First-principles data

| Formula | Method | N-type doping limit below the conduction-band bottom [eV] | P-type doping limit above the valence-band top [eV] |
|---|---|---|---|
| willemite-type Zn2GeO4 | the study of doping limits (r2SCAN, against HSE06's band edges) | -0.85 | 1.37 |